[r2SCAN+D3(BJ)] In2S2Te (I41md): ⟨ε∞⟩ = 5.489, static refractive index n(0) averaged over directions = 2.343
[r2SCAN+D3(BJ)-ATM] TlAlK2Te4 (I-42m) (remark: doubtful): ⟨ε∞⟩ = 7.359, static refractive index n(0) averaged over directions = 2.713
[PBEsol] ZnCa2As2 (Cmc21) (remark: doubtful): ⟨ε∞⟩ = 11.00, static refractive index n(0) averaged over directions = 3.317
[PBEsol] BaMgSbH (P3m1): ⟨ε∞⟩ = 9.536, static refractive index n(0) averaged over directions = 3.088, birefringence (ne − no) = -0.163
[r2SCAN] GaRbBr2Cl (P-1): ⟨ε∞⟩ = 2.761, static refractive index n(0) averaged over directions = 1.661
[PBEsol] Ag2CaS2 (P-3m1) (remark: doubtful): ⟨ε∞⟩ = 7.967, average lattice thermal conductivity at 300 K = 0.963 W/(m K), basal-plane (⊥ c) lattice thermal conductivity at T = 300 K = 0.976 W/(m K), κL,c(300 K) = 0.937 W/(m K), directionally averaged lattice thermal conductivity at 300 K without isotope scattering = 0.965 W/(m K), static refractive index n(0) averaged over directions = 2.822
[r2SCAN] Tl2HgCl2 (I4/mmm): ⟨ε∞⟩ = 4.087, static refractive index n(0) averaged over directions = 2.022
[LDA] rock-salt CaO (Fm-3m), at 4 GPa: ⟨ε∞⟩ = 3.902, static refractive index n(0) averaged over directions = 1.975, birefringence (ne − no) = 0.000 [observed: CaO (Fm-3m) at ambient pressure: refractive index = 1.837 (single crystal, at 589 nm, 298 K); CaO (rock-salt, Fm-3m) at ambient pressure: electronic permittivity = 3.3]
[r2SCAN] Zn2RbBO3Cl2 (R32), at 6 GPa: ⟨ε∞⟩ = 2.675, static refractive index n(0) averaged over directions = 1.635, birefringence (ne − no) = -0.044
[PBEsol] ordered Cs0.5Rb0.5Br (P-6m2): ⟨ε∞⟩ = 2.648, static refractive index n(0) averaged over directions = 1.627, birefringence (ne − no) = 0.040
[r2SCAN+D3(BJ)] Au4H4SeS3 (Cm): ⟨ε∞⟩ = 6.013, static refractive index n(0) averaged over directions = 2.452
[PBEsol] AlMgBa2BO6 (R3m): ⟨ε∞⟩ = 3.700, static refractive index n(0) averaged over directions = 1.924
[PBEsol] ordered CdSe0.125Te0.875 (P-4m2) (remark: doubtful: two programs disagree under PBEsol): ⟨ε∞⟩ = 9.057, static refractive index n(0) averaged over directions = 3.010
[PBEsol] HgSb2Se2Cl2 (C2/m) (remark: doubtful): ⟨ε∞⟩ = 11.40, static refractive index n(0) averaged over directions = 3.377
[r2SCAN] SnNa2GeBr6 (R3) (remark: doubtful: the cell's symmetry or starting geometry may have kept it from a lower structure): ⟨ε∞⟩ = 4.799
[r2SCAN] ZrBa6Se5S3 (Fmm2): ⟨ε∞⟩ = 4.666, static refractive index n(0) averaged over directions = 2.160